Simulation summary

Within PBEsol+D3(BJ), Mg2Cd4SeTe5 (space group Cm) (remark: doubtful: it includes the strain energy of another functional's geometry) is found to have a ΔH_mix relative to Cd6SeTe5 (Cm) and Mg6SeTe5 (Cm) of 6.130 meV per atom.